Computed values

* gaseous ZnMe2(py), name: dimethyl(pyridine)zinc: ωB97X-D3(BJ) zero-point energy 4.415 eV
* gaseous Cr(OH)2⁻, sextet, anion of: dihydroxochromium: ωB97X-D3(BJ) zero-point energy 0.624 eV, highest harmonic wavenumber 3895 cm-1